DFT results

InGaZnO$_4$ in a low-density amorphous state at 4.75 g/cm³, Zn atom (neighbours O at 1.94, 1.96, 2.00 and 2.21 Å; nearest metal Ga at 3.08 Å; 2.61 Å from the defect) at interstitial H (charge +1; as a hydroxyl; nearest metals Zn at 2.6 Å, In at 2.6 Å, In at 2.7 Å, Ga at 3.3 Å and Ga at 3.6 Å)
functional: LAK ΔSCF on r²SCAN geometries
remark: not checked against measurements; a learned potential made the glass; includes a lasting rearrangement of the glass; without the cell's charged background, about 0.2 eV higher per unit of positive charge
core-electron binding energy shift ΔCEBE of Zn 2p from the Zn mean in the defect-free film: 0.43 eV